Simulation summary

[DFT (LDA)] rhombohedral Pb₇S₄Se₃ [#166], R-3m order with 43% unlike pairs: cell volume per atom = 27 Å³/atom
[MACE-MPA-0+D3(BJ) (machine-learned potential)] trigonal Ga₂TeSe [#164]: cell volume per atom = 27 Å³/atom
[rev-vdW-DF2] WSeTe [P-3m1], P-3m1 order with 0% unlike pairs: heat of formation = -0.3 eV per atom
[PET-OMAD-S (machine-learned potential)] monoclinic HfZrTi₂Si₈ [#8], +2.4% biaxial strain in the (001) plane, other dimensions held: strain energy per atom = 17.71 meV per atom, average in-plane stress (σxx + σyy)/2 (tensile > 0) = 7.460 GPa
[rev-vdW-DF2] monoclinic Pd₂Se₃S [#4], -1.5% biaxial strain in the (001) plane: longest Se bond length in the first coordination shell = 2.475 Å, out-of-plane strain ε⊥ for the (001) orientation = 4.181 %
[DFT-PBEsol] tetragonal Ba₂VNbO₆ [#123]: total magnetic moment per atom = 0.2 μB/atom
[DFT-PBE] tetragonal MgAl₂HfO₆ [#123]: heat of formation = -2.6 eV per atom
[DFT-PBE] La3Mn2Sn7 [P2/m]: heat of formation = -0.5 eV per atom
[PET-OMAD-S (machine-learned potential)] rhombohedral Sc₃In₃GaN₇ [#160], +1.5% biaxial strain in the (0001) plane: cell volume per atom = 12 Å³/atom
[PBE+D3(BJ)] Si2CO2 [I-4m2]: elastic stiffness c11 = 413.2 GPa, elastic stiffness c12 = -21.37 GPa, elastic stiffness c13 = 24.92 GPa, elastic stiffness c33 = 47.32 GPa
[DFT-PBEsol] AlNbC2 [P63mc]: cell volume per atom = 13 Å³/atom
[DFT-PBE] tetragonal Cd₃Cu₃P₄ [#111]: unit-cell parameter a = 5.858 Å, c lattice constant = 5.768 Å, density = 5.467 g/cm3, mean nearest-neighbor separation = 2.463 Å, shortest center-to-vertex distance in the Cu coordination polyhedron = 2.354 Å, longest Cu bond length in the first coordination shell = 2.368 Å